Calculated properties

GGA-PBE predicts that Ta2HfC3 (space group P-3m1, trigonal) ((0001)-plane biaxial strain: -3.6%) has a strain along the (0001) plane normal of 2.567 %.